Simulation summary

| Formula | Space group | Method | Result |
|---|---|---|---|
| SnIrSe | P21/c, no. 14 | DFT-r2SCAN | electron DOS effective mass 2.2 m0; conduction-band effective DOS at 300 K 8.4e+19 cm⁻³; gap to the next-higher conduction band 0.50 eV; effective mass (holes) 0.39 m0; valence-band density-of-states effective mass 0.61 m0; effective density of states for holes at T = 300 K 1.2e+19 cm⁻³ |
| Gd3NCl6 | P-1, no. 2 | DFT-r2SCAN | electron DOS effective mass 41 m0; conduction-band effective DOS at 300 K 6.6e+21 cm⁻³; ΔE to next CB (same spin) 0.01 eV; effective mass (holes) 10 m0; valence-band density-of-states effective mass 9.1 m0; effective density of states for holes at T = 300 K 6.9e+20 cm⁻³ |
| Ca3V2O7 | Cm, no. 8 | r2SCAN+U | electron DOS effective mass 4.3 m0; conduction-band effective DOS at 300 K 2.2e+20 cm⁻³; ΔE to next CB (same spin) 0.01 eV; effective mass (holes) 6.9 m0; valence-band density-of-states effective mass 8.0 m0; effective density of states for holes at T = 300 K 5.7e+20 cm⁻³ |
| RbC3O3N7 | Pca21, no. 29 | DFT-r2SCAN | electron DOS effective mass 8.2 m0; conduction-band effective DOS at 300 K 5.9e+20 cm⁻³; gap to the next-higher conduction band 0.00 eV; effective mass (holes) 11 m0; valence-band density-of-states effective mass 9.9 m0; effective density of states for holes at T = 300 K 7.8e+20 cm⁻³ |
| RbBaZnF6 | Imma, no. 74 | DFT-r2SCAN | electron DOS effective mass 16 m0; conduction-band effective DOS at 300 K 1.6e+21 cm⁻³; effective mass (holes) 5.6 m0; valence-band density-of-states effective mass 14 m0; effective density of states for holes at T = 300 K 1.4e+21 cm⁻³; ΔE to next VB (same spin) 0.13 eV |
| K2CdCl4 | Pbam, no. 55 | r2SCAN+rVV10 | electron DOS effective mass 0.48 m0; conduction-band effective DOS at 300 K 8.4e+18 cm⁻³; gap to the next-higher conduction band 0.73 eV; effective mass (holes) 3.2 m0; valence-band density-of-states effective mass 3.6 m0; effective density of states for holes at T = 300 K 1.7e+20 cm⁻³ |
| SrCu2GeS4 | I-42m | DFT-r2SCAN | electron DOS effective mass 0.51 m0; conduction-band effective DOS at 300 K 9.2e+18 cm⁻³; gap to the next-higher conduction band 1.61 eV; effective mass (holes) 0.89 m0; valence-band density-of-states effective mass 1.0 m0; effective density of states for holes at T = 300 K 2.6e+19 cm⁻³ |
| BaLa4Ti4O15 | P-3c1 | DFT-r2SCAN | electron DOS effective mass 9.2 m0; conduction-band effective DOS at 300 K 7e+20 cm⁻³; gap to the next-higher conduction band 0.00 eV; effective mass (holes) 2.9 m0; valence-band density-of-states effective mass 7.1 m0; effective density of states for holes at T = 300 K 4.7e+20 cm⁻³ |
| NaMnBr3 | R-3 | r2SCAN+U+rVV10 | electron DOS effective mass 12 m0; conduction-band effective DOS at 300 K 1.1e+21 cm⁻³; ΔE to next CB (same spin) 0.00 eV; effective mass (holes) 5.0 m0; valence-band density-of-states effective mass 9.9 m0; effective density of states for holes at T = 300 K 7.8e+20 cm⁻³ |
| TiFeCoAl | F-43m | DFT-r2SCAN | electron DOS effective mass 6.4 m0; conduction-band effective DOS at 300 K 4e+20 cm⁻³; gap to the next-higher conduction band 0.00 eV; effective mass (holes) 0.50 m0; valence-band density-of-states effective mass 1.3 m0; effective density of states for holes at T = 300 K 3.7e+19 cm⁻³ |
| ordered In0.5Al0.5I2 | P21/m, no. 11 | r2SCAN+rVV10 | electron DOS effective mass 2.2 m0; conduction-band effective DOS at 300 K 8.1e+19 cm⁻³; gap to the next-higher conduction band 0.12 eV; effective mass (holes) 1.1 m0; valence-band density-of-states effective mass 1.2 m0; effective density of states for holes at T = 300 K 3.2e+19 cm⁻³ |
| cubic RbMnCl3 | - | r2SCAN+U | electron DOS effective mass 2.0 m0; conduction-band effective DOS at 300 K 7e+19 cm⁻³; ΔE to next CB (same spin) 0.19 eV; effective mass (holes) 2.5 m0; valence-band density-of-states effective mass 13 m0; effective density of states for holes at T = 300 K 1.1e+21 cm⁻³ |
| NaLiLa2Ti4O12 | P1 | DFT-r2SCAN | electron DOS effective mass 2.2 m0; conduction-band effective DOS at 300 K 8.5e+19 cm⁻³; gap to the next-higher conduction band 0.09 eV; effective mass (holes) 2.8 m0; valence-band density-of-states effective mass 3.9 m0; effective density of states for holes at T = 300 K 1.9e+20 cm⁻³ |
| Bi3MnO6 | Cmc21 | r2SCAN+U | electron DOS effective mass 3.1 m0; conduction-band effective DOS at 300 K 1.4e+20 cm⁻³; ΔE to next CB (same spin) 0.42 eV; ΔE from CBM to opposite-spin CBM 1.49 eV; effective mass (holes) 1.6 m0; valence-band density-of-states effective mass 1.7 m0 |
| C13H20N2O | P-1 | r2SCAN+rVV10 | electron DOS effective mass 12 m0; conduction-band effective DOS at 300 K 1e+21 cm⁻³; gap to the next-higher conduction band 0.01 eV; effective mass (holes) 7.4 m0; valence-band density-of-states effective mass 6.2 m0; effective density of states for holes at T = 300 K 3.9e+20 cm⁻³ |
| NaSrB5O9 | P21/c, no. 14 | DFT-r2SCAN | electron DOS effective mass 0.64 m0; conduction-band effective DOS at 300 K 1.3e+19 cm⁻³; gap to the next-higher conduction band 0.50 eV; effective mass (holes) 14 m0; valence-band density-of-states effective mass 12 m0; effective density of states for holes at T = 300 K 9.9e+20 cm⁻³ |